## MgPt3O6 (space group Cmmm)
hybrid DFT (HSE06) results
largest principal value of the lattice thermal conductivity tensor at room temperature (HSE06, phonon BTE): 44.28 W/m-K

## CaGe2O5 (space group No. 55)
hybrid DFT (HSE06) results
largest principal value of the lattice thermal conductivity tensor at room temperature (HSE06, phonon BTE): 10.90 W/m-K

## In2O6SnZn (space group No. 146)
hybrid DFT (HSE06) results
largest principal value of the lattice thermal conductivity tensor at room temperature (HSE06, phonon BTE): 6.42 W/m-K

## ordered Mg0.2Zn0.8Te (space group No. 156)
hybrid DFT (HSE06) results
largest principal value of the lattice thermal conductivity tensor at room temperature (HSE06, phonon BTE): 11.60 W/m-K

## Ba4O6Ti (space group No. 167)
hybrid DFT (HSE06) results
largest principal value of the lattice thermal conductivity tensor at room temperature (HSE06, phonon BTE): 2.09 W/m-K

## inverse spinel Ga2MgO4 (space group No. 74)
hybrid DFT (HSE06) results
largest principal value of the lattice thermal conductivity tensor at room temperature (HSE06, phonon BTE): 31.03 W/m-K

## AlVO4 (space group P-1), temperature: 300
hybrid DFT (HSE06) results
largest principal value of the lattice thermal conductivity tensor at room temperature (HSE06, phonon BTE): 9.66 W/m-K
average isotopically pure lattice thermal conductivity at room temperature (BTE, HSE06): 8.45 W/m-K
relative contribution of four-phonon processes to the scattering of heat-carrying modes at room temperature, from the Boltzmann transport equation with HSE06: 6.0 %
Λ at κ_cum/κL = 0.5 (HSE06 phonon BTE, 300 K): 74.4 nm
aa component of the lattice thermal conductivity tensor at room temperature (phonon Boltzmann equation, DFT-HSE06): 9.25 W/m-K
κph,b (300 K, HSE06 BTE): 8.52 W/m-K

## Ruddlesden-Popper Sr2TiO4 (space group I4/mmm)
hybrid DFT (HSE06) results
largest principal value of the lattice thermal conductivity tensor at room temperature (HSE06, phonon BTE): 6.25 W/m-K

## Hg2MgSe3 (space group No. 44)
hybrid DFT (HSE06) results
largest principal value of the lattice thermal conductivity tensor at room temperature (HSE06, phonon BTE): 1.58 W/m-K

## ordered Mg0.25Hg0.75S (space group No. 215), temperature: 300
hybrid DFT (HSE06) results
largest principal value of the lattice thermal conductivity tensor at room temperature (HSE06, phonon BTE): 1.25 W/m-K
average isotopically pure lattice thermal conductivity at room temperature (BTE, HSE06): 1.25 W/m-K
relative contribution of four-phonon processes to the scattering of heat-carrying modes at room temperature, from the Boltzmann transport equation with HSE06: 35.7 %
Λ at κ_cum/κL = 0.5 (HSE06 phonon BTE, 300 K): 54.8 nm
aa component of the lattice thermal conductivity tensor at room temperature (phonon Boltzmann equation, DFT-HSE06): 1.25 W/m-K
κph,b (300 K, HSE06 BTE): 1.25 W/m-K

## F4Hf (space group No. 84)
hybrid DFT (HSE06) results
largest principal value of the lattice thermal conductivity tensor at room temperature (HSE06, phonon BTE): 7.41 W/m-K

## Cs2HgSe2 (space group No. 139)
hybrid DFT (HSE06) results
largest principal value of the lattice thermal conductivity tensor at room temperature (HSE06, phonon BTE): 0.67 W/m-K

## Ba2InNbO6 (space group Fm-3m)
hybrid DFT (HSE06) results
largest principal value of the lattice thermal conductivity tensor at room temperature (HSE06, phonon BTE): 4.92 W/m-K

## wurtzite-derived N3PZn2
hybrid DFT (HSE06) results
largest principal value of the lattice thermal conductivity tensor at room temperature (HSE06, phonon BTE): 32.44 W/m-K

## double perovskite Ba2NiMoO6 (space group Fm-3m), temperature: 300
hybrid DFT (HSE06) results
remark: without scattering by spins
largest principal value of the lattice thermal conductivity tensor at room temperature (HSE06, phonon BTE): 5.78 W/m-K
average isotopically pure lattice thermal conductivity at room temperature (BTE, HSE06): 5.85 W/m-K
aa component of the lattice thermal conductivity tensor at room temperature (phonon Boltzmann equation, DFT-HSE06): 5.78 W/m-K
κph,b (300 K, HSE06 BTE): 5.78 W/m-K
κL,c (300 K, BTE, HSE06): 5.78 W/m-K

## BaBi2O6 (space group No. 162), temperature: 300
hybrid DFT (HSE06) results
largest principal value of the lattice thermal conductivity tensor at room temperature (HSE06, phonon BTE): 5.56 W/m-K
average isotopically pure lattice thermal conductivity at room temperature (BTE, HSE06): 4.59 W/m-K
relative contribution of four-phonon processes to the scattering of heat-carrying modes at room temperature, from the Boltzmann transport equation with HSE06: 8.2 %
Λ at κ_cum/κL = 0.5 (HSE06 phonon BTE, 300 K): 25.3 nm
aa component of the lattice thermal conductivity tensor at room temperature (phonon Boltzmann equation, DFT-HSE06): 5.56 W/m-K
κph,b (300 K, HSE06 BTE): 5.56 W/m-K

## LuMoO4 (space group No. 2), temperature: 300
hybrid DFT (HSE06) results
largest principal value of the lattice thermal conductivity tensor at room temperature (HSE06, phonon BTE): 8.52 W/m-K
average isotopically pure lattice thermal conductivity at room temperature (BTE, HSE06): 6.92 W/m-K
relative contribution of four-phonon processes to the scattering of heat-carrying modes at room temperature, from the Boltzmann transport equation with HSE06: 3.6 %
Λ at κ_cum/κL = 0.5 (HSE06 phonon BTE, 300 K): 38.6 nm
aa component of the lattice thermal conductivity tensor at room temperature (phonon Boltzmann equation, DFT-HSE06): 7.50 W/m-K
κph,b (300 K, HSE06 BTE): 7.05 W/m-K

## orthorhombic Gd2O5Ti, temperature: 300
hybrid DFT (HSE06) results
remark: without scattering by spins
largest principal value of the lattice thermal conductivity tensor at room temperature (HSE06, phonon BTE): 8.58 W/m-K
average isotopically pure lattice thermal conductivity at room temperature (BTE, HSE06): 6.25 W/m-K
aa component of the lattice thermal conductivity tensor at room temperature (phonon Boltzmann equation, DFT-HSE06): 4.86 W/m-K
κph,b (300 K, HSE06 BTE): 8.58 W/m-K
κL,c (300 K, BTE, HSE06): 5.20 W/m-K

## InN2Y (space group No. 51)
hybrid DFT (HSE06) results
largest principal value of the lattice thermal conductivity tensor at room temperature (HSE06, phonon BTE): 24.49 W/m-K

## BiO3Tb (space group No. 161), temperature: 300
hybrid DFT (HSE06) results
largest principal value of the lattice thermal conductivity tensor at room temperature (HSE06, phonon BTE): 4.39 W/m-K
average isotopically pure lattice thermal conductivity at room temperature (BTE, HSE06): 4.20 W/m-K
relative contribution of four-phonon processes to the scattering of heat-carrying modes at room temperature, from the Boltzmann transport equation with HSE06: 8.6 %
Λ at κ_cum/κL = 0.5 (HSE06 phonon BTE, 300 K): 51.8 nm
aa component of the lattice thermal conductivity tensor at room temperature (phonon Boltzmann equation, DFT-HSE06): 4.39 W/m-K
κph,b (300 K, HSE06 BTE): 4.39 W/m-K

## AgIn5Se8 (space group No. 111)
hybrid DFT (HSE06) results
largest principal value of the lattice thermal conductivity tensor at room temperature (HSE06, phonon BTE): 3.09 W/m-K

## Ag2ZnSiO4 (space group Pc), temperature: 300
hybrid DFT (HSE06) results
largest principal value of the lattice thermal conductivity tensor at room temperature (HSE06, phonon BTE): 1.06 W/m-K
average isotopically pure lattice thermal conductivity at room temperature (BTE, HSE06): 0.98 W/m-K
relative contribution of four-phonon processes to the scattering of heat-carrying modes at room temperature, from the Boltzmann transport equation with HSE06: 32.0 %
Λ at κ_cum/κL = 0.5 (HSE06 phonon BTE, 300 K): 13.4 nm
aa component of the lattice thermal conductivity tensor at room temperature (phonon Boltzmann equation, DFT-HSE06): 1.05 W/m-K
κph,b (300 K, HSE06 BTE): 0.88 W/m-K

## Al3CuP2Se2 (space group No. 115), temperature: 300, grain: 1
hybrid DFT (HSE06) results
largest principal value of the lattice thermal conductivity tensor at room temperature (HSE06, phonon BTE): 10.74 W/m-K
average isotopically pure lattice thermal conductivity at room temperature (BTE, HSE06): 8.72 W/m-K
relative contribution of four-phonon processes to the scattering of heat-carrying modes at room temperature, from the Boltzmann transport equation with HSE06: 14.2 %
Λ at κ_cum/κL = 0.5 (HSE06 phonon BTE, 300 K): 50.5 nm
aa component of the lattice thermal conductivity tensor at room temperature (phonon Boltzmann equation, DFT-HSE06): 10.74 W/m-K
κph,b (300 K, HSE06 BTE): 10.74 W/m-K

## Ag2CdSe3SiTe (space group No. 8)
hybrid DFT (HSE06) results
largest principal value of the lattice thermal conductivity tensor at room temperature (HSE06, phonon BTE): 0.92 W/m-K

## 8H-SZn
hybrid DFT (HSE06) results
largest principal value of the lattice thermal conductivity tensor at room temperature (HSE06, phonon BTE): 31.70 W/m-K
HSE06 isotope effect P = κ_pure/κ_nat − 1 on the lattice thermal conductivity at room temperature: 8.7 %

## kesterite-type Cu2MgSe4Sn
hybrid DFT (HSE06) results
largest principal value of the lattice thermal conductivity tensor at room temperature (HSE06, phonon BTE): 4.28 W/m-K

## Al2As4Sr3 (space group No. 15)
hybrid DFT (HSE06) results
largest principal value of the lattice thermal conductivity tensor at room temperature (HSE06, phonon BTE): 1.83 W/m-K

## O6Te2Th (space group No. 14), temperature: 300
hybrid DFT (HSE06) results
largest principal value of the lattice thermal conductivity tensor at room temperature (HSE06, phonon BTE): 1.83 W/m-K
average isotopically pure lattice thermal conductivity at room temperature (BTE, HSE06): 1.58 W/m-K
relative contribution of four-phonon processes to the scattering of heat-carrying modes at room temperature, from the Boltzmann transport equation with HSE06: 14.6 %
Λ at κ_cum/κL = 0.5 (HSE06 phonon BTE, 300 K): 25.5 nm
aa component of the lattice thermal conductivity tensor at room temperature (phonon Boltzmann equation, DFT-HSE06): 1.82 W/m-K
κph,b (300 K, HSE06 BTE): 1.64 W/m-K

## Sc2SnTe4 (space group C2/m), temperature: 300
hybrid DFT (HSE06) results
remark: k-mesh untested
largest principal value of the lattice thermal conductivity tensor at room temperature (HSE06, phonon BTE): 1.37 W/m-K
average isotopically pure lattice thermal conductivity at room temperature (BTE, HSE06): 1.09 W/m-K
aa component of the lattice thermal conductivity tensor at room temperature (phonon Boltzmann equation, DFT-HSE06): 0.85 W/m-K
κph,b (300 K, HSE06 BTE): 1.37 W/m-K
κL,c (300 K, BTE, HSE06): 1.01 W/m-K

## Mg2Ge2Sb3P (space group C2), temperature: 300
hybrid DFT (HSE06) results
largest principal value of the lattice thermal conductivity tensor at room temperature (HSE06, phonon BTE): 8.52 W/m-K
average isotopically pure lattice thermal conductivity at room temperature (BTE, HSE06): 8.26 W/m-K
relative contribution of four-phonon processes to the scattering of heat-carrying modes at room temperature, from the Boltzmann transport equation with HSE06: 11.2 %
Λ at κ_cum/κL = 0.5 (HSE06 phonon BTE, 300 K): 167.6 nm
aa component of the lattice thermal conductivity tensor at room temperature (phonon Boltzmann equation, DFT-HSE06): 8.41 W/m-K
κph,b (300 K, HSE06 BTE): 8.44 W/m-K

## Si2Te (space group Cmcm), temperature: 300
HSE06+D3 results
remark: without scattering by electrons
largest principal value of the lattice thermal conductivity tensor at room temperature (HSE06, phonon BTE): 23.45 W/m-K
average isotopically pure lattice thermal conductivity at room temperature (BTE, HSE06): 12.97 W/m-K
aa component of the lattice thermal conductivity tensor at room temperature (phonon Boltzmann equation, DFT-HSE06): 23.45 W/m-K
κph,b (300 K, HSE06 BTE): 1.20 W/m-K
κL,c (300 K, BTE, HSE06): 11.87 W/m-K

## Ag2CdSiTe4 (space group I-42m), temperature: 300
hybrid DFT (HSE06) results
largest principal value of the lattice thermal conductivity tensor at room temperature (HSE06, phonon BTE): 1.33 W/m-K
average isotopically pure lattice thermal conductivity at room temperature (BTE, HSE06): 1.28 W/m-K
relative contribution of four-phonon processes to the scattering of heat-carrying modes at room temperature, from the Boltzmann transport equation with HSE06: 22.4 %
Λ at κ_cum/κL = 0.5 (HSE06 phonon BTE, 300 K): 62.5 nm
aa component of the lattice thermal conductivity tensor at room temperature (phonon Boltzmann equation, DFT-HSE06): 1.33 W/m-K
κph,b (300 K, HSE06 BTE): 1.33 W/m-K